Computed values

AlSiSr (space group #187), (11-22)-oriented surface
functional: DFT (r2SCAN)
surface energy per unit area: 0.84 J/m^2